{"compound": "La3AsO6", "space_group": "R-3", "method": "PBEsol", "formation enthalpy [eV atom⁻¹]": -2.81}
{"compound": "CdMg5Se3Te3", "space_group": "Pmm2", "method": "revTPSS", "remark": "doubtful: it includes the strain energy of another functional's geometry", "formation enthalpy [eV atom⁻¹]": -0.98}
{"compound": "HNa2SbSr", "space_group": "P4/mmm", "method": "vdW-DF2", "formation enthalpy [eV atom⁻¹]": -0.65}
{"compound": "Au4Ru2Sc3Zr3", "space_group": "I4/mmm", "method": "LDA", "formation enthalpy [eV atom⁻¹]": -0.70}
{"compound": "TaW2MoN4", "space_group": "Amm2", "method": "PBEsol", "formation enthalpy [eV atom⁻¹]": -0.61}
{"compound": "Ge2Sc2Se7", "space_group": "C2/m", "method": "rSCAN", "remark": "doubtful: it includes the strain energy of another functional's geometry", "formation enthalpy [eV atom⁻¹]": -0.83}
{"compound": "LaPtZn", "space_group": "P-6m2", "method": "r2SCAN", "formation enthalpy [eV atom⁻¹]": -0.94}
{"compound": "Pt5Rh", "space_group": "C2/m", "method": "MS-B86bl", "remark": "doubtful: it includes the strain energy of another functional's geometry", "formation enthalpy [eV atom⁻¹]": -0.01}
{"compound": "AuLiSn", "space_group": "P6_3/mmc", "method": "PBEsol", "formation enthalpy [eV atom⁻¹]": -0.46}
{"compound": "LiPS", "space_group": "P2_1/m", "method": "optPBE-vdW", "formation enthalpy [eV atom⁻¹]": -0.77}
{"compound": "LaAuS2", "space_group": "Pmma", "method": "r²SCAN+SOC", "formation enthalpy [eV atom⁻¹]": -1.53}
{"compound": "H4PdSr", "space_group": "Immm", "method": "HSE06", "formation enthalpy [eV atom⁻¹]": -0.47}